## CdSiP₂ chalcopyrite(1 1 0) surface, t_film = 10.0 Å
hybrid DFT (HSE06) results
calculated band-gap energy: 1.73 eV
measured: bulk CdSiP2 (I-42d): band gap 2.2 eV

## La2Pt3PdSn2 (P3m1)
hybrid DFT (HSE06) results
calculated band-gap energy: 0.00 eV

## Ag1 Cu1 Sc1 Y1(1 1 0) surface (P4mm), t_film = 9.5 Å
HSEsol results
calculated band-gap energy: 0.00 eV

## Ag4 As2 Ba1 (P4₂/mnm)
DFT (r2SCAN) results
calculated band-gap energy: 0.00 eV

## O2 Sr1(0 0 1) surface (Immm), t_film = 9.7 Å
PBEsol+D3(BJ) results
calculated band-gap energy: 1.95 eV

## Ag1 Pd5 Zn4(1 0 1) surface (P4/mmm), t_film = 11.4 Å
HSEsol results
calculated band-gap energy: 0.00 eV

## Cu3 Sn1, (0001) film, thickness of about 8 Å, with substitution of the outermost Sn by Al
DFT (r2SCAN) results
calculated band-gap energy: 0.00 eV

## Pd11 V1 (Cmmm)
r2SCAN+SOC results
calculated band-gap energy: 0.00 eV

## KAuBr3, (100) film, about 11 Å thick (on the ordered crystal's own axes)
DFT-PBEsol results
remark: doubtful
calculated band-gap energy: 0.41 eV

## Zr5VRu4 (P4/mmm), (110) surface, 9.1 Å film
DFT-PBEsol results
remark: doubtful
calculated band-gap energy: 0.00 eV

## Ag1 Au3 Hg2 O8 (P1̄)
optB88-vdW results
calculated band-gap energy: 0.67 eV

## F1 Ni1 O2 (C222₁)
PBEsol+DMFT results
calculated band-gap energy: 0.00 eV